DFT results

When the Zr_Al–Zr_Al pair in α-Al2O3 (charge -2, atom: O with 2 Al at 1.72 to 1.81 Å and 2 Zr at 2.11 to 2.13 Å, 2.1 Å from the defect) is calculated with PBEsol ΔSCF on r²SCAN geometries (remark: such values missed their lab check), the O 1s core-level shift relative to the perfect crystal is -1.94 eV.
We ran PBEsol ΔSCF on r²SCAN geometries on an O atom (bonded to 1 Hf at 1.98 Å and 1 Zr at 1.99 Å with an angle of 153°; 2.8 Å from the defect's centre; 4.2 Å into the orthorhombic Hf0.5Zr0.5O2 from the electrode's outer plane that the polarization points away from) at N on O's site (1.8 Å into the orthorhombic Hf0.5Zr0.5O2 from the electrode's outer plane that the polarization points away from) in a stack of orthorhombic Hf0.5Zr0.5O2 film between (001)-oriented tungsten electrodes (remark: atoms' shifts narrowly missed their lab check; one small model of the interface) and found that its O 1s chemical shift relative to the same atom in the absence of the defect is 0.29 eV, its initial-state contribution to the O 1s core-level shift relative to the same atom without the defect is 0.29 eV and its final-state (screening) contribution to the O 1s binding energy shift relative to the same atom in the defect-free structure is 0.00 eV.
When an O atom (bonded to 1 H at 1.01 Å, 1 Zn at 1.99 Å and 2 Hf at 2.13 to 2.66 Å; bonded to the added H; 0.4 Å into the amorphous HfO2 from the interface) at a Zn vacancy with added H (charge -1; 1.4 Å into the amorphous InGaZn4O7 from the interface) in a stack of amorphous HfO2 on amorphous InGaZn4O7 is calculated with r²SCAN ΔSCF on HSE06 geometries (remark: atoms' shifts narrowly missed their lab check; one small model of the interface; includes a wider rearrangement of the stack; the passivant doesn't stay bonded at the defect), the O 1s core-level shift with respect to the mean binding energy in the interior of a-HfO2 without the defect is 1.23 eV.
We ran r²SCAN ΔSCF on Al on Si's site next to Ti on Hf's site in HfSiO4 [I41/amd] (charge -1, atom: O with 1 Al at 1.75 Å, 1 Ti at 1.89 Å and 1 Hf at 2.27 Å, 1.7 Å from the defect) (remark: such values missed their lab check) and found that its O 1s core-level shift relative to the perfect crystal is -1.12 eV, its initial-state term of ΔEB(O 1s) (defective minus perfect crystal) is -0.54 eV and its final-state relaxation contribution to the O 1s BE shift from the perfect-lattice value is -0.58 eV.
When a surface O atom (bonded to O and 4 La; 2.3 Å below the adsorbate-free surface's top heavy atom) beside reacted XeF2 (split into Xe (on La) and 2 × F (on La)) on bare hexagonal La2O3(0001) (coverage 0.83 per nm²) is calculated with HSE06 ΔSCF on r²SCAN+rVV10 geometries (remark: its lab check passed, but had no case like this; the substrate's O line converged slowly; other products may be lower; a little less sure, as it converged slowly), the binding energy offset of the oxygen 1s photoemission peak from the substrate's own peak is 3.08 eV.
When an O atom (bonded to 3 Ga at 1.87 to 1.95 Å; 3.5 Å from the defect's centre; 3.9 Å into the amorphous InGaZnO4 from the interface) at N on O's site with added H (charge 0; 0.7 Å into the amorphous InGaZnO4 from the interface) in a stack of a-Al2O3/a-InGaZnO4 stack is calculated with HSE06 ΔSCF (remark: atoms' shifts narrowly missed their lab check; one small model of the interface; includes a wider rearrangement of the stack), the O 1s chemical shift relative to the same atom in the absence of the defect is -0.02 eV.
When an O atom (bonded to H and C; donating an H bond to O) of intact adsorbed hexafluoroacetylacetone (enol) on surface-fluorinated monoclinic HfO2(001) bearing 7.6 bridging fluorine atoms per square nanometer (adsorbed at an areal density of 0.95/nm²) is calculated with r²SCAN ΔSCF on r²SCAN+rVV10 geometries (remark: not checked against measurements; one of several forms of this termination; the surface is metastable, as it has a lower form; at best metastable, as a reacted form is lower), the oxygen 1s core-level binding-energy shift relative to O bonded to H and C in gaseous Hhfac is -1.30 eV, the initial-state part of the O 1s shift (relative to O bonded to H and C in gaseous Hhfac) is -0.47 eV and the final-state (screening) part of the O 1s shift (relative to O bonded to H and C in gaseous Hhfac) is -0.83 eV.
When the Na_Mg–Ti_Mg pair in MgO (charge +1, atom: O with 1 Ti at 1.93 Å, 4 Mg at 2.06 to 2.31 Å and 1 Na at 2.24 Å, 1.9 Å from the defect) is calculated with PBEsol ΔSCF on r²SCAN geometries (remark: such values missed their lab check), the O 1s core-level shift relative to the perfect crystal is 0.74 eV.
When a hydroxyl's O at interstitial H (charge -1; with two electrons trapped on metals) in non-crystalline In–Ga–Zn oxide with [In]:[Ga]:[Zn] = 1:1:2 is calculated with r²SCAN ΔSCF (remark: a learned potential made the glass; without the cell's charged background, about 0.2 eV higher per unit of positive charge; most sites may ionize in a larger cell; some sites aren't minima in HSE06; most sites include a lasting rearrangement of the glass; most sites are probably less stable than at charge +1), the mean O 1s binding-energy shift of the 12 sites coordinated by 1 In and 2 Zn, referenced to the mean for O in the defect-free film is 0.93 eV and the average O 1s binding energy shift of the 4 O atoms coordinated by 3 Zn, with respect to the O average in the defect-free film is 0.88 eV.
We ran r²SCAN ΔSCF on HSE06 geometries on an O atom (bonded to 2 Si at 1.62 to 1.70 Å and 1 Hf at 2.42 Å; 2.5 Å from the defect's centre; 0.9 Å into the amorphous SiO2 from the SiO2/HfO2 interface nearest the channel's upper face) at an O vacancy (charge 0; 1.6 Å into the amorphous SiO2 from the SiO2/HfO2 interface nearest the channel's upper face) in a stack of HfO2/SiO2 gate stack on Si(001) (remark: atoms' shifts narrowly missed their lab check; one small model of the interface) and found that its O 1s core-level shift (CLS) referenced to the mean binding energy within the a-SiO2 on the channel's upper side in the absence of the defect is 0.55 eV.
We ran HSE06 ΔSCF on r²SCAN geometries on the O atom (of those within 4 Å) whose 1s level changes most at interstitial H (charge -1) in Ga2O3 with an amorphous structure (remark: not checked against measurements; a learned potential made the glass; without the cell's charged background, about 0.2 eV higher per unit of positive charge; some sites aren't minima in HSE06; some sites include a lasting rearrangement of the glass; most sites probably have a lower form) and found that its average O 1s chemical shift from the mean oxygen binding energy in the defect-free film (33 sites) is -0.44 eV, its lowest O 1s core-level shift among 33 sites, relative to the mean O 1s binding energy of the defect-free film is -1.44 eV and its Eb(O 1s, highest of 33 sites) − Eb(O 1s, defect-free film mean) is 0.60 eV.
When an O atom (bonded to Ru; one of 2 alike) of intact adsorbed RuO4 on Si0.5Ge0.5(100) with Si–OH and Ge–H on every dimer, alternating sides along the dimer row (adsorbed at an areal density of 0.82/nm²) is calculated with PBEsol ΔSCF on r²SCAN+rVV10 geometries (remark: not checked against measurements; one random arrangement of the alloy; at best metastable, as a reacted form is lower; a bond of the surface opens; less sure, as electrons probably drifted into a level that the hole pulls down), the EB(O 1s) − EB(O 1s, O bonded to Ru in RuO4 gas) is -4.39 eV.